* Li<sub>2</sub>Na<sub>2</sub>O<sub>4</sub>Ti (space group C2/m, no. 12): r²SCAN mean bond length between the Ti site and its 6 nearest neighbours 2.005 Å
* TiClBr3 (space group Cc): r2SCAN+D3(BJ) mean bond length between the Ti site and its 6 nearest neighbours 2.503 Å
* Se<sub>6</sub>TaTe<sub>2</sub>Ti<sub>3</sub> (space group P2/m, no. 10): r2SCAN+rVV10 mean bond length between the Ti site and its 6 nearest neighbours 2.582 Å